DFT results

Gd3AlO6 (Cmc21) by r²SCAN → V/N 13.6 Å3/atom